DFT results

## NH2/NH-terminated β-Si3N4(0001) (6.0 NH2/nm², 6.0 NH/nm²), etch step (*N)2(*NH)SiH + H2O(g) → (*N)2SiH(OH)···*NH2 (H2O adding across the Si-N back bond (to *NH)), cell area 1.50 nm²
transition-state theory on r2SCAN+rVV10 results
remark: this method missed its lab check on barriers
log₁₀ of the barrier-crossing rate (s⁻¹ per free site) from the gas phase at 25 °C and 1 Torr: -16.3
log₁₀ of the barrier-crossing rate (s⁻¹ per free site) from the gas phase at 250 °C and 1 Torr: -8.5
log₁₀ of the barrier-crossing rate (s⁻¹ per free site) from the gas phase at 600 °C and 1 Torr: -4.3
base-10 logarithm of the first-order rate constant in s⁻¹ for reaction of the adsorbed reactant at 25 °C: -12.9
base-10 logarithm of the first-order rate constant in s⁻¹ for reaction of the adsorbed reactant at 250 °C: -2.4
base-10 logarithm of the first-order rate constant in s⁻¹ for reaction of the adsorbed reactant at 600 °C: 3.2

## Cl-terminated Si0.5Ge0.5(100)-(2×1) surface with one Cl per dimer atom, etch step Cl2(g) → 2 Cl (together on the site's own Si), with the surface's Ge-Si (the named bond) and Si-Cl parted (the first reaction of Cl2 near the Si-Ge back bond of (*Ge)(*Si)SiCl2; once the site has reacted with 1 Cl2), 1.22 nm² supercell
transition-state theory on HSE06-D3(BJ)//r2SCAN+rVV10 with a ωB97M-V cluster correction results
remark: r2SCAN+rVV10 missed its lab check on barriers; a higher saddle may lie on the way; another bond may react more easily; includes the strain of a crowded layer; one random arrangement of the alloy
log10 r (r in s⁻¹ per free site) from the gas phase at 1 Torr, 25 °C: -14.7
log10 r (r in s⁻¹ per free site) from the gas phase at 1 Torr, 250 °C: -7.3
log10 r (r in s⁻¹ per free site) from the gas phase at 1 Torr, 600 °C: -3.3
log10 of the first-order rate constant in s⁻¹ for reaction of the adsorbed reactant at 25 °C: -8.2
log10 of the first-order rate constant in s⁻¹ for reaction of the adsorbed reactant at 250 °C: 0.3